{"compound": "BaAs₂B₂O₇", "space_group": "R32, No. 155", "method": "DFT-PBEsol", "V/N [Å³ per atom]": 12.7}